Calculations on orthorhombic HfMoO₈V₂ [Cmm2, #35] with r2SCAN (remark: doubtful: the run may have ended in a false, metastable or unconverged electronic or spin state) yield a magnetic moment of 0.30 μB/atom. Calculations on Ir3Fe2Ni2 [Cmcm] with PBEsol yield a magnetic moment of 0.81 μB/atom. With r2SCAN+rVV10, we obtain for an atomically thin sheet of orthorhombic MnMoO₆Te [P2₁2₁2, #18] (1 layer) (remark: not the ground state) a magnetic moment of 0.56 μB/atom. Calculations on tetragonal CoPt₈ [I4/mmm, #139] with r2SCAN yield a magnetic moment of 0.46 μB/atom. With PBEsol+U, we obtain for the (100) surface of ScInCrF6 [C2] (11.6 Å film) a magnetic moment of 0.44 μB/atom. With HISS, we obtain for Fe2CoPtB2 [Fmm2] (remark: doubtful: the run may have ended in a false, metastable or unconverged electronic or spin state) a magnetic moment of 1.15 μB/atom. With HSE06, we obtain for the tetragonal CoFe₂ (1 1 0) surface [I4/mmm, #139] (4.0 Å film) (remark: doubtful: the cells may be in different spin or electronic states, so their differences needn't come from the stated change) a magnetic moment of 2.65 μB/atom. With rev-vdW-DF2, we obtain for an atomically thin sheet of monoclinic CrHfS₂Te₂ [P2/m, #10] (1 layer) a magnetic moment of 0.42 μB/atom. Calculations on the (11-20) surface of Ru5Co3 [P3m1] (4.0 Å film) with HSE06 (remark: doubtful: the cells may be in different spin or electronic states, so their differences needn't come from the stated change) yield a magnetic moment of 1.05 μB/atom. With PBEsol, we obtain for cubic AlMn₃ [Pm3̄m, #221] a magnetic moment of 1.13 μB/atom. Calculations on the monoclinic CoMg₄ (0 0 1) surface [C2/c, #15] (11.7 Å film) with LDA+SOC yield a magnetic moment of 0.11 μB/atom. Calculations on the tetragonal Ge₂LaMnNb (1 0 0) surface [I4̄m2, #119] (4.0 Å film) with PBEsol yield a magnetic moment of 0.17 μB/atom.